* Sn2FeLa6 in Fm-3m, no. 225: r²SCAN calculated band-gap energy 0.00 eV
* PbAgY in P-62m, no. 189: r²SCAN net magnetization 0.00 μB per atom